Calculated properties

free-standing Hf0.5Zr0.5O2 slab (parent phase: polar orthorhombic Pca21, orientation: (101), cation layers: 8), polarization along c, alternating Hf/Zr cation planes, biaxially strained by -3%, bare surfaces by HSE06 on r²SCAN+rVV10 geometries (remark: not checked against measurements; includes the effect of the field from its faces' net charge; it may have no barrier to the lower form; only metastable) -> excess energy per surface area (mean of both faces, relative to the equally strained crystal) 1.842 J/m², energy relative to the bulk monoclinic (P21/c) phase without strain 642.5 meV per cation